{"formula": "silanol-terminated SiO2(101) in the α-cristobalite structure, αOH = 4.9 OH/nm² (single silanols only)", "case": "reaction O-SiMe2(NMe2)* + MeOH → O-SiMe2(OMe)* + HNMe2 (co-reactant's ligand exchange; following O-H* + SiMe2(NMe2)2 → O-SiMe2(NMe2)* + HNMe2; the grafted Si is bonded to one O of the surface), 1.63 nm² slab cell", "xc": "ωB97M-V//r2SCAN+rVV10", "remark": "r2SCAN+rVV10 missed its lab check on barriers; a higher saddle may lie on the way", "activation barrier (from the adsorbed state) [eV]": 1.21, "transition-state energy (relative to the separated reactants) [eV]": 0.45}